DFT results

Task: estimate the r²SCAN result for Va_Se^× (site 2 of 8) in ordered Ta0.5Nb0.5WSe4 in P3m1 (36-atom simulation cell, with respect to the elemental phases) (remark: doubtful: it includes the strain energy of another functional's geometry).
Answer: E_form 3.50 eV

Q: What does vdW-DF give for Va_F^× in Ag1 Au1 F6 in P312 (24-atom simulation cell, with respect to the elemental phases) (remark: doubtful: it includes the strain energy of another functional's geometry)?
A: The E_form is 1.14 eV.

Task: estimate the PET-OMat-S (machine-learned potential) result for Va_Te^× (site 2 of 2) in As1 Te3 Y4 in Cmmm (32-atom simulation cell, with respect to the elemental phases).
Answer: E_form 3.38 eV

Q: What does GGA-PBEsol give for Va_In^× in Cu2 In2 Pd1 Pt1 Zr2 in P-4m2 (32-atom simulation cell, with respect to the elemental phases)?
A: The E_form is 1.65 eV.